1. Ba-Mg-Bi compound BaMg2Bi2 (space group P-3m1, No. 164): r2SCANh calculated least direct gap 1.42 eV, calculated band gap with spin-orbit coupling 0.81 eV, density 5.87 g/cm³, energy above competing phases -105 meV/atom [expt.: density = 5.95 g/cm³ (Al2CaSi2 type, X-ray density)]
2. potassium indium zirconium telluride KInZr2Te4 (space group R-3m, No. 166): r2SCAN meta-GGA volume 30.8 Å³ per atom
3. LiZr2TaC2S2 (space group R-3m, No. 166): r2SCAN meta-GGA net moment 0.00 μB per atom
4. potassium aluminum oxide KAlO2 (space group Pna2_1, No. 33): r2SCAN meta-GGA hole self-trapping energy 0.64 eV, depth of the self-trapped hole's level 1.85 eV
5. lanthanum nickel hafnium oxide La2NiHfO6 (space group P2_1/c, No. 14): r2SCAN+U energy of formation -3.35 eV per atom
6. hafnium telluride Hf3Te4 (space group P6_3/m, No. 176), (10-10) face: r2SCAN+rVV10 surface energy 0.72 J/m²
7. MgCO3 (space group Cmcm, No. 63), (100) face: r2SCAN+rVV10 (remark: about 0.7 eV more on a face of like energy) semilocal ionisation energy 6.39 eV, semilocal electron affinity 1.39 eV
8. LaCoO3 (space group R-3c), no spin: r2SCAN meta-GGA density 7.41 g/cm³ [expt.: LaCoO3 (R-3c): density = 7280 kg/m³ (298 K, from lattice constants)]
9. cerium palladium hydride Ce3Pd4H12 (space group Im-3m, No. 229): r2SCAN meta-GGA (remark: the magnetic order is undecided) largest atomic moment 0.97 μB, magnetisation 0.00 T, size of the spin polarisation at Fermi level 0.00 %
10. GdAlTiO5 (space group Pbam): r2SCAN+U energy above competing phases -18 meV/atom
11. Ca17HgSb6(BO3)6 (space group P31m), (10-12) surface: r2SCAN meta-GGA (remark: may be polar) surface energy 0.86 J/m²
12. Fe4BeSbAs (space group P4/mbm, No. 127): r2SCAN meta-GGA volume 13.5 Å³ per atom